DFT results

Task: estimate the HSE03 result for a 2D sheet of ordered WSe1.5Te0.5 (remark: doubtful).
Answer: CBM depth below vacuum 5.09 eV

Task: estimate the r2SCAN+rVV10 result for the (010) surface of Cs2AgCuO4 [Amm2] (thickness t = 13.0 Å).
Answer: CBM depth below vacuum 2.76 eV

Q: What does r2SCAN meta-GGA give for the (101) surface of scheelite-type strontium tungsten oxide (thickness t = 9.8 Å)?
A: The CBM depth below vacuum is 0.92 eV.

Task: estimate the vdW-DF2 result for the (010) surface of ScIn3S6 [P21/m] (thickness t = 3.8 Å).
Answer: CBM depth below vacuum 5.23 eV

Task: estimate the r2SCAN+D3(BJ)-ATM result for a sheet of Hf3Ti2Se10 [C2/m] (2 layers).
Answer: CBM depth below vacuum 5.38 eV

Q: What does DFT (PBEsol) give for As substituting for P in a sheet of RhPCl2 (1 in 9) (remark: doubtful)?
A: The CBM depth below vacuum is 5.04 eV.

Task: estimate the r2SCAN meta-GGA result for a (001) film of YAgS2 (about 12 Å thick (on the ordered crystal's own axes), with O for the outermost S).
Answer: CBM depth below vacuum 2.26 eV

Q: What does DFT (PBEsol) give for the (010) surface of BaAgBiTe3 [P21/m] (6.8 Å film)?
A: The CBM depth below vacuum is 3.62 eV.

Task: estimate the LAK result for the (100) surface of SrB2C2 [I4/mcm] (thickness t = 10.8 Å).
Answer: CBM depth below vacuum 3.10 eV

Task: estimate the r2SCAN+D3(BJ)-ATM result for a 2D sheet of InGa5Te3Se3 (remark: doubtful).
Answer: CBM depth below vacuum 3.47 eV

Task: estimate the r2SCAN meta-GGA result for the (010) surface of In2Al3P3As2 [Cm] (4.0 Å film).
Answer: CBM depth below vacuum 3.54 eV

Task: estimate the r2SCAN meta-GGA result for a (001)-oriented film of Sr5Sn2 (with a thickness of about 8 Å).
Answer: CBM depth below vacuum 2.75 eV

Q: What does DFT-LDA give for a 2D sheet of GaAlSe3?
A: The CBM depth below vacuum is 4.35 eV.

Q: What does r2SCAN meta-GGA give for the (100) surface of Ga5P4Sb [I-4] (17.6 Å film)?
A: The CBM depth below vacuum is 3.54 eV.

Task: estimate the HSE06 hybrid DFT result for the (11-20) surface of KLi2LuSb2 [P-3m1] (thickness t = 6.9 Å).
Answer: CBM depth below vacuum 2.46 eV

Q: What does r2SCAN meta-GGA give for the (11-20) surface of RbNaPb2As2 [P3m1] (6.4 Å film)?
A: The CBM depth below vacuum is 3.15 eV.

Q: What does sX-LDA give for the (11-20) surface of RbAlSbH [R3m] (thickness t = 13.1 Å)?
A: The CBM depth below vacuum is 2.65 eV.

Task: estimate the r2SCAN meta-GGA result for the (11-20) surface of La2FePdO6 [R-3] (thickness t = 8.5 Å) (remark: not the ground state).
Answer: CBM depth below vacuum 4.95 eV

Task: estimate the DFT (PBEsol) result for the (11-20) surface of Mg2SeTe [R-3m] (10.0 Å film).
Answer: CBM depth below vacuum 4.26 eV

Q: What does MS0 give for the (11-20) surface of Mg2Zn3STe4 [R3m] (thickness t = 6.4 Å)?
A: The CBM depth below vacuum is 3.28 eV.

Task: estimate the DFT-LDA result for the (010) surface of Hg3SeTe2 [Imm2] (6.8 Å film).
Answer: CBM depth below vacuum 4.46 eV

Q: What does HSEsol give for the (11-20) surface of ordered Cd0.8Hg0.2Se [R3m] (thickness t = 6.5 Å)?
A: The CBM depth below vacuum is 4.08 eV.

Q: What does HSE06 hybrid DFT give for the (001) surface of GeSi4 [I41/amd] (6.8 Å film, hydrogen-capped)?
A: The CBM depth below vacuum is 3.30 eV.

Q: What does PBEsol+D3 give for the (101) surface of SrGaAlSe4 [P4/nbm] (thickness t = 12.0 Å)?
A: The CBM depth below vacuum is 3.65 eV.